First-principles data

| crystal | symmetry | system | method | remark | enthalpy of formation [eV per atom] | lab value |
|---|---|---|---|---|---|---|
| HgPb2F6 | I4/mmm | - | DFT-PBEsol | - | -1.92 | - |
| Al2PAs | Cm | - | PET-OMat-S (machine-learned potential) | - | -0.55 | - |
| Ga4P2AsSb | R3m | - | MACE-MPA-0+D3(BJ) (machine-learned potential) | - | -0.27 | - |
| Nb2Se5 | I4/mmm | - | AM05 | - | -0.25 | - |
| Sn2ZnNi | P-3m1 | - | DFT (LDA) | - | -0.14 | - |
| GaInS3 | R3c | - | DFT-PBE | - | -0.49 | - |
| Sn4PdAu3 | P-3m1 | - | rSCAN | doubtful: it includes the strain energy of another functional's geometry | -0.23 | - |
| MgZnSe2 | P3m1 | - | DFT-PBE | - | -0.97 | - |
| MgHF | F-43m | - | DFT (LDA) | - | -1.94 | - |
| Zn5S3SeTe | Imm2 | - | DFT-PBEsol | - | -0.67 | - |
| Al8Se5S3 | Pm | - | r2SCAN+rVV10 | doubtful: it includes the strain energy of another functional's geometry | -0.91 | - |
| B4PAs2Sb | Pmm2 | - | PET-OMAD-S (machine-learned potential) | - | 0.01 | - |
| AlTlPAs | P3m1 | - | DFT (LDA) | - | -0.13 | - |
| VWS2Se2 | P-6m2 | - | DFT (LDA) | doubtful: it includes the strain energy of another functional's geometry | -0.90 | - |
| Ti5CN4 | C2/m | - | DFT-PBEsol | - | -1.77 | - |
| Mg2HfSnO6 | P4/mmm | - | MACE-MPA-0 (machine-learned potential) | - | -2.20 | - |
| Hf2CN | P2/m | - | optB86b-vdW | doubtful: it includes the strain energy of another functional's geometry | -1.59 | - |
| InCuO2 | R3m | - | DFT-PBE | - | -0.89 | - |
| Zr2GeSiO8 | P3m1 | - | DFT-PBEsol | - | -2.59 | - |
| VBaO2S | P4/mmm | - | DFT-PBEsol | - | -2.04 | - |
| Sn2SeTe3 | P3m1 | - | PET-MAD-S 1.6 (machine-learned potential) | doubtful: it includes the strain energy of another functional's geometry | -0.01 | - |
| ZnMg2 | P-6m2 | - | MACE-MPA-0 (machine-learned potential) | - | -0.01 | - |
| GeSb2S4 | I-4m2 | - | DFT (LDA) | - | -0.23 | - |
| BiAuIn2 | F-43m | - | DFT-r2SCAN | - | 0.09 | - |
| MnAs | Pnma | - | DFT-r2SCAN | doubtful: this method may have relaxed the cell to another structure than the given one | -0.47 | MnAs (P63/mmc): formation enthalpy = -56.9 kJ/mol (298.15 K) |
| Sn3PtS8 | P-3m1 | - | PBE+rVV10L | doubtful: it includes the strain energy of another functional's geometry | -0.45 | - |
| ScAgO3 | P63cm | - | MACE-MPA-0 (machine-learned potential) | - | -1.78 | - |
| Ga2Cu2SSe3 | - | 2D form | PET-OMAD-S (machine-learned potential) | - | -0.26 | - |
| NbHfN2 | Imma | - | SCAN | doubtful: it includes the strain energy of another functional's geometry | -1.51 | - |
| Sr3MgHF7 | Amm2 | - | SevenNet-0 (machine-learned potential) | - | -3.29 | - |
| TiGeSi | F222 | - | revPBE | - | -0.43 | - |
| BaSr2Zr3O9 | P4/mmm | - | MACE-MPA-0+D3(BJ) (machine-learned potential) | - | -3.44 | - |